[PBE+D3(BJ)] Sb2SSeTe [R3m]: lattice parameter a = 4.062 Å, c-axis length = 28.26 Å, density = 5.947 g/cm³, mean NN distance = 2.824 Å, average interlayer spacing = 9.420 Å
[DFT-PBEsol] C2 Si1 Ti1 [P6_3mc]: lattice parameter a = 3.174 Å, c-axis length = 10.65 Å